r2SCAN+U predicts that Ca$_{4}$Co$_{4}$O$_{9}$ [#10] has a mass density of 4.13 g/cc.
r2SCAN+rVV10 predicts that BiMnO$_{2}$Br [#99] has a mass density of 6.40 g/cc, a formation energy ΔE$_{cp}$ relative to the most competing phases of 61 meV/atom and a cohesive energy per atom of 4.16 eV atom⁻¹.